| formula | symmetry | system | method | volume strain εV [%] |
|---|---|---|---|---|
| ordered GaSe0.125S0.875 | P3m1 | at a pressure of 1 GPa | PBE+D3(BJ) | -2.816 |
| MoP | P-6m2 | at 10 GPa | DFT (PBEsol) | -3.857 |
| SnBi2P2I2 | R3m | at a pressure of 6 GPa | PBE+D3(BJ) | -10.84 |
| Hg3S2Se | P3m1 | at a pressure of 2 GPa | DFT (PBE) | -3.779 |